1. titanium disilicide (TiSi₂) (space group Fddd), C54-type structure, setting with b < a < c, sheared along [100] on the (001) plane, remaining stresses relaxed to zero: r2SCAN distance between the Si-Si neighbours that the load stretches most (at 17.5% shear strain) 2.652 Å, distance between the Si-Si neighbours that the load stretches most (at 21% shear strain) 2.714 Å, distance between the Si-Si neighbours that the load stretches most (at 24.5% shear strain) 2.792 Å, distance between the Si-Si neighbours that the load stretches most (at 26.2% shear strain) 2.835 Å, distance between the Si-Si neighbours that the load stretches most (at 28% shear strain) 2.878 Å
2. Si (space group Fd-3m), in tension along [221], other stresses relaxed: r2SCAN distance between the Si-Si neighbours that the load stretches most (at 0% tensile strain) 2.356 Å, distance between the Si-Si neighbours that the load stretches most (at 1% tensile strain) 2.369 Å, distance between the Si-Si neighbours that the load stretches most (at 2.5% tensile strain) 2.389 Å, distance between the Si-Si neighbours that the load stretches most (at 5% tensile strain) 2.426 Å, distance between the Si-Si neighbours that the load stretches most (at 7.5% tensile strain) 2.466 Å, distance between the Si-Si neighbours that the load stretches most (at 10% tensile strain) 2.510 Å
3. cobalt disilicide (CoSi₂) (space group Fm3̄m), C1 fluorite lattice, fully relaxed shear along [1̄1̄2] on the (111) plane: r2SCAN (remark: past the first instability in r2SCAN) distance between the Si-Si neighbours that the load stretches most (at 35% shear strain) 3.556 Å, distance between the Si-Si neighbours that the load stretches most (at 38.5% shear strain) 3.645 Å, distance between the Si-Si neighbours that the load stretches most (at 42% shear strain) 3.737 Å
4. molybdenum disilicide (MoSi₂) (space group I4/mmm), C11b-type structure, tensile axis [111], uniaxial stress state: r2SCAN distance between the Si-Si neighbours that the load stretches most (at 0% tensile strain) 2.628 Å, distance between the Si-Si neighbours that the load stretches most (at 1% tensile strain) 2.651 Å, distance between the Si-Si neighbours that the load stretches most (at 2.5% tensile strain) 2.688 Å, distance between the Si-Si neighbours that the load stretches most (at 5% tensile strain) 2.751 Å, distance between the Si-Si neighbours that the load stretches most (at 7.5% tensile strain) 2.813 Å, distance between the Si-Si neighbours that the load stretches most (at 10% tensile strain) 2.877 Å